{"formula": "GaP:Cd ([Cd] = 1×10¹⁷ cm⁻³, ε = +0.32%)", "xc": "VASP (PBEsol)", "impurity ionization energy [meV]": 61.6, "rms radius r_rms [nm]": 1.98, "dopant freeze-out temperature [K]": 196}
{"formula": "Ru₂ThSi₂", "sg": "I4/mmm", "case": "(001) surface, alt. termination", "xc": "r²SCAN", "specific surface energy [J/m^2]": 1.78}